Computed values

compound & symmetry & case & method & remark & result \\
\hline
amorphous SiO$_2$ with 4.1×10¹⁴ OH/cm² & - & reaction O-H* + O-GeI3* → (O)2GeI2* + HI (later ligand exchange; following O-H* + GeI4 → O-GeI3* + HI; the grafted Ge is bonded to one O of the surface), 1.45 nm² surface cell & r2SCAN+rVV10 & one patch of a glass that a learned potential made & d(Ge-O) of the new bond, product 1.79 Å \\
bromine-modified monoclinic HfO$_2$(-111) (formerly bare, O substituted by 2 Br, 3.1 per nm²) & - & recoil ejection of HfBr2 from the surface, HfBr$_2$ kicked as a unit along the outward surface normal, shared ligands included, bound by 4 Hf-O and 3 Br-Hf bonds, Hf 2.50 Å below the topmost atom, 1.31 nm² supercell, T = 0 K & r²SCAN & not checked against measurements & energy to remove a neutral HfBr$_2$ fragment to infinity without any relaxation 19.05 eV \\
beta-gallia & - & vanadium-on-Ga substitution, ground-state configuration in each charge state & HSE06 & the supercell may bias an open shell's anisotropy; not checked against measurements & biaxial strain coefficient of the formation energy, (001) plane, tensile strain positive, charge state q = 0 -25 meV/%; strain coefficient of the formation energy for uniaxial stress along [100], tension positive, charge state q = 0 -3 meV/% \\
CO loss from adsorbed Ir(hfac)(CO)$_2$, Ir(hfac)(CO)$_2$* → Ir(hfac)(CO)* + CO*, on Ir(111) at an Al precoverage of 11.2 nm⁻² & - & 1.61 nm² cell, hfac: hexafluoroacetylacetonate & harmonic transition-state theory on RPBE//rev-vdW-DF2 & the surface itself rearranges; it may split as it lands; the search may have missed a lower arrangement of the layer; may be too fast, as any rise to the separated fragments isn't counted & log10(k$_1$/s⁻¹), forward step, T = 200 °C 1.1; log10(k$_1$/s⁻¹), forward step, T = 300 °C 3.1; log10(k$_1$/s⁻¹), forward step, T = 400 °C 4.5 \\
bare hexagonal La$_2$O$_3$(0001) surface & - & O atom (bonded to C, and to 3 La of the surface) of intact adsorbed Mo(CO)6, θ = 0.83 nm⁻² & r2SCAN ΔSCF on r2SCAN+rVV10 geometries & its lab check passed, but had no case like this; the substrate's O line converged slowly; a bond of the surface opens; a little less sure, as it converged slowly & O 1s BE shift from the substrate signal 2.47 eV; relaxation contribution to the O 1s chemical shift with respect to the substrate peak 0.68 eV \\
gaseous Co(NH2)(cod) & - & name: amido(1,5-cyclooctadiene)cobalt & G0W0@ωB97X-D3(BJ)//ωB97X-D3(BJ) & not checked against measurements & binding energy of occupied level 37 counted down from the HOMO, degenerate levels counted once 24.5 eV; binding energy of occupied level 38 counted down from the HOMO, degenerate levels counted once 26.1 eV \\
hydrogen atom transfer from adsorbed 1,3-cyclohexadiene to the Rh(100) surface to leave the adsorbed CH$_2$CHCHCHCHCH ring & - & chd: 1,3-cyclohexadiene & optB88-vdW//rev-vdW-DF2 & not checked against measurements & energy change of the surface reaction, each species adsorbed on its own -0.59 eV \\
near-interfacial O_i defect in an a-HfO$_2$/a-Al$_2$O$_3$ stack & - & in Al$_2$O$_3$ (amorphous), d = 0.3 Å from interface 2, bonded neighbours 2 Al + 1 Hf and 2 Al + 1 Hf in charge states 0 and -2, respectively & HSE06 & one site in one model; the defect moves or rebonds away from this site & net spin magnetic moment in charge state -2 0.00 μ_B; shortest interatomic distance from the O atom to a bonded neighbour, Al, charge state -2 1.741 Å; partial charge of the oxygen atom from intrinsic atomic orbitals, charge state -2 -0.82 e \\
(Mg, Ta) co-doped monoclinic Hf$_{0.5}$Zr$_{0.5}$O$_2$ (P21/c) with 3.12% Mg and 6.25% Ta on the cation sites & - & 0 GPa, Zr$_{15}$Hf$_{14}$Ta$_2$MgO$_{64}$ quasirandom supercell, single configuration & HSE06 on r2SCAN+rVV10 geometries & not checked against measurements & HOMO energy relative to the polar Pca2_1 phase, anion-aligned 0.00 eV; CBM relative to the polar Pca21 phase's CBM, anion-aligned -0.13 eV \\
reaction Cu(dmap)2* → Cu(CH3N(CH2)CH2CH(CH3)O)(dmap)* + H* on Al/Cu-terminated θ-CuAl2(101) & - & dmap: 1-dimethylamino-2-propoxide & rev-vdW-DF2 & it probably has a faster way to split & C-H bond length in the transition state (breaking bond) 1.60 Å; magnitude of the TS imaginary frequency with the slab atoms held fixed 905 cm^-1; net Bader charge on the adsorbate in the activated complex -1.99 e; ZPE difference between transition state and initial state -0.20 eV \\
Pb$_2$ZrTiO$_6$ (lead zirconate titanate 50/50) & R3m & Fe interstitial defect, under the most favourable growth conditions for the dopant, Δμ_Fe = -0.53 eV relative to the elemental phase & r2SCAN with HSE06 band edges & a lower state may be missing; not checked against measurements & E$_{form}$ at the VBM (q = +4) -5.69 eV; E$_{form}$ at the VBM (q = +3) -4.41 eV; E$_{form}$ at the VBM (q = +2) -2.37 eV; E$_{form}$ at the VBM (q = +1) 0.32 eV; E$_{form}$ at the VBM (q = 0) 3.42 eV; defect formation energy E^f for a mid-gap Fermi level 1.41 eV \\
hafnon (hafnium(IV) silicate) & - & Ti-on-Hf substitution, M$_{tot}$ = 0 μ_B at q = 0, M$_{tot}$ = 1 μ_B at q = -1 & DD-r2SCAN & - & mass-weighted structural difference ΔQ = (Σ m$_i$ ΔR_i²)^½ between charge states 0 and -1 1.58 amu^½ Å; maximum atomic displacement between charge states 0 and -1 0.10 Å \\
hexagonal germanium oxide & - & Mg-on-Ge substitution, M$_{tot}$ = 1 μ_B at q = +1, M$_{tot}$ = 0 μ_B at q = 0 & HISS & it has rearranged away from the named sites; the same atoms are lower as another defect; from an extrapolated curve; such barriers missed their lab check, and real ones can be far lower & hole capture barrier E$_b$ (classical, CCD, initial charge state q = 0) 0.15 eV \\
amorphous In-Ga-O with In:Ga = 1:1 & - & O atom (bonded to 3 In and 1 Ga at 1.85 to 2.34 Å), pristine, quenched model 7 & r²SCAN & such values missed their lab check; a learned potential made the glass & ¹⁷O quadrupole coupling C_Q (eQV_zz/h) -2.60 MHz; asymmetry η$_Q$ of the quadrupole coupling tensor 0.73 \\
β-trisilicon tetranitride & P6$_3$/m & complex of a H interstitial defect and an O-on-N substitution, N site with 3 Si ligands, mean bond length 1.73 Å, net spin moment 1 μB when the charge is -1 and 0 μB when it is -2, metastable geometry at charge -2 & DD-r2SCAN & one charge is never the lowest (negative U); a lower electronic state was found; the pair isn't bound at some charges; such values missed their lab check & vertical excitation energy from the defect level to the CBM, initial charge state -2 3.03 eV; vertical luminescence energy for valence-band hole capture, initial defect charge -2 3.92 eV \\
product-side complex on the gas-phase ligand-exchange pathway from WO$_2$Cl$_2$ + Ga(CH$_3$)$_3$ to WO$_2$(CH$_3$)Cl + Ga(CH$_3$)$_2$Cl & - & calculated as a singlet & PBE0-D3(BJ)//ωB97X-D3(BJ) & not checked against measurements & H$_{rel}$ (298 K, separated reactants as zero) -116.1 kJ mol⁻¹ \\
4H-carborundum & - & complex of a N interstitial defect and a Ti-on-Si substitution, 4H polytype, charge +2, spin 1/2, on the quasi-cubic site of Si, about Cs symmetry, nucleus: N with 1 C at 1.26 Å, 1 Si at 1.83 Å and 1 Ti at 2.15 Å, part of the defect and with the most spin & HSE06 & - & smallest-magnitude principal value of the ¹⁴N hyperfine tensor -4.66 MHz; intermediate-magnitude principal value of the ¹⁴N hyperfine tensor -6.75 MHz; largest-magnitude principal value of the ¹⁴N hyperfine tensor 82.6 MHz; core spin-polarisation contribution to the ¹⁴N Fermi contact term -30.5 MHz \\
an N dangling bond (backed by two Si) near the interface of Si3N4 on GaN(1-100) & - & 3.4 Å into the amorphous Si3N4 from interface 2, total charge 0, reaction: N• + H2 → N-H + H & r²SCAN & one path at one site in one model; the released atom ends up bonded, not free; more than one step, with one saddle converged; only H's modes are counted; not checked against measurements & zero-point energy contribution to the forward reaction barrier for hydrogen (¹H) -0.088 eV; ZPE correction to the forward barrier (D) -0.062 eV; zero-point energy correction to the reverse barrier for hydrogen -0.266 eV; zero-point vibrational energy correction to the reverse activation barrier, deuterium isotope -0.188 eV; ZPE correction to the reaction energy (H) 0.177 eV; zero-point energy correction to the reaction energy, with deuterium 0.126 eV \\
Ge(111):H (1 H per top Ge) & - & etch step (*Ge)SiBr3 + HCl(g) → *GeH + SiBr3Cl(g) (HCl breaking the last Si-Ge back bond), 1.25 nm² surface cell & RPBE//r2SCAN+rVV10 & not checked against measurements & adsorption energy E$_{ads}$ before reaction (negative = exothermic) 0.10 eV; ΔE (separated reactants → separated products) -0.80 eV; E(adsorbed products) − E(separated reactants) -0.63 eV; desorption energy E$_{des}$ of the volatile product -0.17 eV \\
a Ga vacancy near the interface of pseudomorphic Al0.5Ga0.5N on GaN(0001) & - & 6.2 Å into the GaN from interface 1, the Ga face, (0001), of GaN against Al0.5Ga0.5N, at a site bonded to 4 N & r²SCAN & one site in one model; a broken-symmetry spin state; the same calculation in HSE06 missed its lab check & effective U for charge state 0 0.88 eV \\
the reaction Ti(CH3)2Cp2* → Ti(CH3)2(Cp)* + (Cp)* on Si/Ti-terminated C54-TiSi2(131) (axes a < b < c) & - & - & r2SCAN+rVV10//rev-vdW-DF2 & the same calculation in rev-vdW-DF2 missed its lab check; only an estimate, as no saddle converged & transition-state energy relative to the adsorbed reactant 1.24 eV; E$_{TS}$ − E(gas-phase reactant) -0.76 eV \\
NO adsorbed on bare Cu(100) & - & coverage 0.99 per nm², intact & r2SCAN+rVV10 & - & E$_{def}$,surf 0.07 eV; deformation energy of the adsorbate 0.29 eV; adsorbate-surface interaction energy E$_{int}$ at the adsorbed geometry -1.88 eV; change in nonlocal dispersion energy on adsorption -0.16 eV; ΔZPE_ads 0.04 eV; highest harmonic vibrational frequency of the adsorbate 1350 cm^-1 \\
reaction Ni(acac)* → Ni* + acac* on Si-terminated NiSi2(111) & - & acac: acetylacetonate & harmonic transition-state theory on optB88-vdW//rev-vdW-DF2 & the same calculation in rev-vdW-DF2 missed its lab check on barriers & log10(k$_1$/s⁻¹), forward step, T = 200 °C 10.7; log10(k$_1$/s⁻¹), forward step, T = 300 °C 11.1; log10(k$_1$/s⁻¹), forward step, T = 400 °C 11.5; log10 of the reverse rate constant in s⁻¹ at 300 °C, per site at unit coverages 11.4 \\
amorphous Ga-Zn-O with Ga:Zn = 2:1 & - & Ga atom (bonded to 4 O at 1.83 to 1.87 Å) (the 3rd highest in coupling of 3 such), pristine, quenched model 6 & HSE06 on r2SCAN geometries & such values missed their lab check; a learned potential made the glass & ⁷¹Ga C_Q -12.0 MHz \\
amorphous In-Ga-Zn-O (In:Ga:Zn = 2:1:3) & - & Zn atom (bonded to 4 O at 1.93 to 2.10 Å), pristine, quenched model 3 & HSE06 on r2SCAN geometries & such values missed their lab check; a learned potential made the glass & nuclear quadrupole coupling constant C_Q of ⁶⁷Zn 18.6 MHz \\
WS$_2$ (tungsten(IV) sulfide) & - & primary knock-on sulfur atom, polytype 2H, knock-on atom with 3 bonds to W, 150-atom box at 0 K, r2SCAN+rVV10 cell parameters, knock-on direction roughly 3° from [000-1] and 128° away from heading toward a bonded neighbor, W atom 4.7 Å ahead lying 0.2 Å off the launch axis, initial kinetic energy 9.09 eV, one simulation & r2SCAN molecular dynamics & - & PE at 445.59 fs, referenced to the perfect lattice 7.28 eV; PE at 663.22 fs, referenced to the perfect lattice 7.59 eV \\
Ti$_2$AlN(0001) slab & P6$_3$/mmc & MAX-phase structure, 27.2 Å slab, relaxed in the 1×1 cell, cut between atomic planes 2.24 Å apart, with Ti outermost on one side and Al on the other & r²SCAN & r2SCAN probably overstates the clean faces' magnetism & work function φ (on the side cut with Ti outermost) 4.53 eV; work function φ (on the side cut with Al outermost) 3.97 eV \\
amorphous Ge$_2$As$_3$Se$_5$ with one added Ru atom & - & q = +4, ensemble mean over amorphous models, lowest-energy site in each & r²SCAN & a learned potential made the glass; charge or spin leaves the guest in some cells; the guest binds to a flaw of the glass in some cells & atoms-in-molecules (AIM) charge on Ru 0.23 e; total magnetization 0.0 μ_B \\
gas-phase oxidative-addition pathway from MoI$_4$ + CH$_4$ to MoH(CH$_3$)I$_4$ & - & - & CCSD(T)//ωB97X-D3(BJ) & the same calculation in ωB97M-V missed its lab check on transition metals' reaction enthalpies & molar reaction enthalpy Δ$_r$H at T = 298 K 176.8 kJ mol⁻¹ \\
•Ga≡N3 defect near the interface of SiO$_2$ on polar-face GaN & - & 0.7 Å into the GaN from interface 1, the Ga face, (0001), of GaN against SiO2, total charge 0, reaction: among the atoms of Ga-H + NH3, a step that breaks Ga-H and N-H and forms Ga-N and H-H & HISS & one path at one site in one model; not checked against measurements & total-energy change from initial to final state 1.37 eV \\
(100) surface of β-ZrF$_4$ with one ZrF$_4$ unit added & - & reaction Zr(OiPr)3* + F* → ZrF(OiPr)3(g) at the added Zr atom (originally bonded to 6 F), 1.54 nm² surface cell & HSE06-D3(BJ)//r2SCAN+rVV10 & not checked against measurements & energy change on desorption of the etch product 2.42 eV \\
NH$_2$/H-terminated GaN(10-10) (one NH$_2$ on each surface Ga, one H on each surface N) & - & band of the scissor of NH2 bonded to Ga and Hf (mixed with the scissor of NH2 bonded to Ga; one mode per cell) at the reacting site after the step N-H* + HfCl4 → N-HfCl3* + HCl, cell area 1.0 nm² & rev-vdW-DF2 & the product may have lower forms & harmonic wavenumber 1506 cm^-1 \\